{"compound": "MgTiAuCu", "space_group": "#216", "method": "PET-MAD-S 1.6 (machine-learned potential)", "remark": "without LO-TO splitting", "highest optical phonon frequency at Γ [1/cm]": 275}
{"compound": "AgCdScSe3", "space_group": "#8", "method": "PBEsol", "remark": "doubtful", "average ε_∞": 7.550, "direction-averaged n(0)": 2.748}
{"compound": "MgZn5S2Te4", "space_group": "#156", "method": "MACE-MPA-0 (machine-learned potential)", "remark": "without LO-TO splitting", "highest optical phonon frequency at Γ [1/cm]": 280}
{"compound": "ZrPt3S8", "space_group": "#164", "method": "BEEF-vdW", "remark": "doubtful: it relaxed to a cell whose proportions differ from the given one's by over 8%; without LO-TO splitting", "highest optical phonon frequency at Γ [1/cm]": 327}
{"compound": "AgCdIrH6", "space_group": "F-43m", "method": "LDA (VWN)", "calculated band gap [eV]": 2.20}
{"compound": "KAcTe2", "space_group": "#166", "method": "PBEsol", "average ε_∞": 5.987, "direction-averaged n(0)": 2.447, "optical anisotropy Δn (n_e − n_o)": -0.346}
{"compound": "CaZn2SiGe", "space_group": "#63", "method": "r2SCAN", "remark": "doubtful: the cell and its end members may not have kept one structure", "ΔE_mix vs. I4/mmm CaZn2Si2 and I4/mmm CaZn2Ge2 [meV atom⁻¹]": 1.343}
{"compound": "Ag8Te3Se", "space_group": "#1", "method": "B3LYP", "remark": "doubtful: it includes the strain energy of another functional's geometry", "ΔE_mix vs. P212121 Ag2Te and P212121 Ag2Se [meV atom⁻¹]": 2.401}